* K2CeAcO4 (space group P2/m): r2SCAN+U Ce-site μ_spin magnitude (incl. SOC) 0.92 μB
* Rb2LaPaSe4 (space group P2/m): r2SCAN+rVV10 Pa-site μ_spin magnitude (incl. SOC) 1.26 μB
* CoTa2F12 (space group P-1): r2SCAN+U+rVV10 Co-site μ_spin magnitude (incl. SOC) 2.65 μB, net μ_spin (SOC) 3.00 μB per formula unit
* K2UOs3O12 (space group C2): r2SCAN meta-GGA Os-site μ_spin magnitude (incl. SOC) 0.59 μB
* Zr3Co2Sn3 (space group Cmcm): r2SCAN meta-GGA Co-site μ_spin magnitude (incl. SOC) 1.26 μB
* MgNbFeIr (space group F-43m): r2SCAN meta-GGA Fe-site μ_spin magnitude (incl. SOC) 2.53 μB, Ir-site μ_spin magnitude (incl. SOC) 0.20 μB
* ReOCl4 (space group P21/c): r2SCAN+rVV10 Re-site μ_spin magnitude (incl. SOC) 0.28 μB
* KPb2UBr8 (space group P2/m): r2SCAN+U U-site μ_spin magnitude (incl. SOC) 2.67 μB, net μ_spin (SOC) 2.89 μB per formula unit
* MoMnPt2 (space group P4/mmm): r2SCAN meta-GGA Mo-site μ_spin magnitude (incl. SOC) 0.90 μB, Mn-site μ_spin magnitude (incl. SOC) 4.00 μB
* Gd2ReB6 (space group Pbam): r2SCAN meta-GGA Gd-site μ_spin magnitude (incl. SOC) 6.94 μB, Re-site μ_spin magnitude (incl. SOC) 0.14 μB, net μ_spin (SOC) 13.88 μB per formula unit
* CoNi5Pt6 (space group Immm): r2SCAN meta-GGA Co-site μ_spin magnitude (incl. SOC) 2.22 μB, Ni-site μ_spin magnitude (incl. SOC) 0.96 μB, Pt-site μ_spin magnitude (incl. SOC) 0.38 μB, net μ_spin (SOC) 8.80 μB per formula unit
* Ca2MnSbO6 (space group P-1): r2SCAN+U Mn-site μ_spin magnitude (incl. SOC) 3.35 μB
* TiVWAl (space group F-43m): r2SCAN meta-GGA Ti-site μ_spin magnitude (incl. SOC) 0.63 μB, V-site μ_spin magnitude (incl. SOC) 1.23 μB, W-site μ_spin magnitude (incl. SOC) 0.31 μB, net μ_spin (SOC) 0.15 μB per formula unit
* RaU(PO4)2 (space group C2/c): r2SCAN+U U-site μ_spin magnitude (incl. SOC) 1.63 μB, net μ_spin (SOC) 1.90 μB per formula unit
* Ni5Pt4 (space group I4/mmm): r2SCAN meta-GGA Pt-site μ_spin magnitude (incl. SOC) 0.35 μB, net μ_spin (SOC) 5.54 μB per formula unit
* Sc4Co2Sn5 (space group P2/m): r2SCAN meta-GGA Co-site μ_spin magnitude (incl. SOC) 1.05 μB